Formula; Symmetry; Method; Shear modulus [GPa]; Young's modulus [GPa]
double perovskite Ba2CaMoO6; -; r2SCAN meta-GGA; 68; 173
B2 Ta3; P4/mbm, tetragonal; r2SCAN meta-GGA; 200; 482
As1 Pd2 Te1; P-6m2, hexagonal; r2SCAN meta-GGA; 21; 59
Tb1 Te1; Fm-3m, cubic; DFT (PBEsol); 24; 65
Bi1 O6 Ru2; P-31m, trigonal; r2SCAN meta-GGA; 63; 166
Cr4AlB6; Cmmm; r2SCAN meta-GGA; 193; 453
enargite-type Cu3PSe4; -; r²SCAN+rVV10; 31; 83
Ag2 In1 Mg1; Fm-3m, cubic; r2SCAN meta-GGA; 27; 73
O7 Sm2 Ti2; Fd-3m, cubic; r2SCAN meta-GGA; 107; 274
Ca3Mo2O7; Cc; r²SCAN+U; 68; 177
AlGe2Sb; I-42d; r²SCAN+rVV10; 38; 94
Li1 Mo1 S2; P-1, triclinic; r2SCAN meta-GGA; 57; 139
natisite-type Na2TiGeO5; -; r2SCAN meta-GGA; 48; 124
Bi1 O7 Y3; Cmcm, orthorhombic; r2SCAN meta-GGA; 83; 212
Co10 Ge3 O16; R-3m, rhombohedral; r²SCAN+U+rVV10; 80; 210
AuI; P42/ncm; r²SCAN+rVV10; 8; 21